[DFT-PBEsol] CdAg2GeS2Se2 in No. 42: V/N = 24 A^3/atom